First-principles data

hybrid DFT (HSE06) run on an O vacancy near the interface of Al2O3 on Si(001), 3.8 Å into the amorphous Al2O3 from interface 2, the lower (001) face of Si against Al2O3, at a site bonded to 3 Al, Fermi level at the VBM of Si, against O2 molecules (remark: one site in one model; includes a wider rearrangement of the stack; not checked against measurements) finished: formation energy of the 0 charge state = 5.88 eV
HSE06 on r²SCAN geometries run on amorphous Ga-Zn-O with Ga:Zn = 1:5, O atom (bonded to 1 Ga and 3 Zn; 3.76 Å from the defect) at interstitial H (charge -1; as a hydroxyl; nearest metals Zn at 2.5 Å, Zn at 2.5 Å, Zn at 2.6 Å, Zn at 2.6 Å and Zn at 3.1 Å) (remark: such values missed their lab check; a learned potential made the glass; metals trap two of the electrons, and in HSE06 such forms are almost never as stable as charge +1; includes a lasting rearrangement of the glass) finished: ¹⁷O C_Q = 1.79 MHz
r²SCAN+rVV10//rev-vdW-DF2 run on HN(CH₃)₂ on Si-terminated Mo₃Si(110) (remark: the same calculation in rev-vdW-DF2 missed its lab check on binding energies) finished: free energy of adsorption with harmonic vibrational contributions at 200 °C and 10 Pa = 0.04 eV, free energy of adsorption with harmonic vibrational contributions at 300 °C and 10 Pa = 0.30 eV, free energy of adsorption with harmonic vibrational contributions at 400 °C and 10 Pa = 0.56 eV
hybrid DFT (HSE06) run on SiO2 on Si(001) (model 2), Si atom (bonded to 1 H at 1.46 Å and 3 O at 1.61 to 1.62 Å; 2.6 Å into the amorphous SiO2 from the interface) in a stack (remark: one small model of the interface) finished: silicon partial atomic charge (IAO scheme, ground state) = 1.57 e